DFT results

Formula	System	Theory	Remark	Result
Cl adsorbed as a single atom on CoAl(110) with Al/Co termination and 3.3 CH3CH(CH2)CH3 units per nm² preadsorbed	0.91 nm² of surface per periodic cell	optB88-vdW//rev-vdW-DF2	the same calculation in rev-vdW-DF2 missed its lab check on clean surfaces	binding energy to the surface (negative if bound) -3.91 eV; weakening of adsorption relative to the clean surface (positive if weaker) -0.16 eV
CF3COOH/monoclinic ZrO2(-111) adsorption system, bare surface	undissociated, 0.75 molecules/nm²	HSE06-D3//r2SCAN+rVV10	not checked against measurements; at best metastable, as a reacted form is lower in r2SCAN+rVV10; a bond of the surface opens	ΔE_ads (negative means binding) -2.28 eV